DFT results

## CsBeAs (cesium beryllium arsenide) (P63/mmc, No. 194)
r2SCAN results
atomic volume: 26.4 Å3/atom

## MgCd3S3Se (Cm, No. 8)
TASK results
electron effective mass: 0.23 m_0

## zinc-blende beryllium selenide
LDA results
atomic volume: 16.5 Å3/atom

## intermetallic W8NbMo (P-1, No. 2), -1.5% biaxial strain in the (001) plane
HSE12s+SOC results
remark: doubtful
average DOS within approximately ±0.2 eV of the Fermi level: 0.310 states/eV per atom

## GaSnSe3 (gallium tin selenide) (P-31m, No. 162)
LDA results
remark: without LO-TO splitting
highest Γ-point phonon frequency: 235 cm⁻¹

## intermetallic In2SnPb (I-4m2, No. 119), -2% uniaxial strain along [010]
r2SCAN results
atomic volume: 27.9 Å3/atom

## CdBr3 (cadmium bromide) (C2, No. 5)
PBEsol results
atomic volume: 35.5 Å3/atom

## intermetallic LiHfPtIn (F-43m, No. 216)
LAK results
atomic volume: 17.5 Å3/atom

## Li2HgPbO4 (lithium mercury lead oxide) (I-42m, No. 121)
PBEsol results
atomic volume: 13.1 Å3/atom

## Al2SSe2 (Cc), +1% biaxial strain in the (010) plane
PBEsol results
computed VBM–CBM gap: 2.48 eV

## germanium carbide (R-3m, No. 166), -0.5% biaxial strain in the (0001) plane
SCAN+rVV10 results
atomic volume: 12.1 Å3/atom

## Ti5MoC3N3 (P3m1, No. 156)
r2SCAN+SOC results
average DOS within approximately ±0.4 eV of the Fermi level: 0.343 states/eV per atom